First-principles data

Formula	Space group	Case	Method	Calculated energy band gap [eV]
hexagonal Y-Pt-Ni compound YPtNi (101̄0)	P6̄2m	17.6-Å-thick slab	hybrid DFT (HSE06)	0.00
hexagonal Nb-Cu-Zn compound Nb₂CuZn₃ (101̄0)	P6₃/mmc	8.7-Å-thick slab	DFT-PBEsol	0.00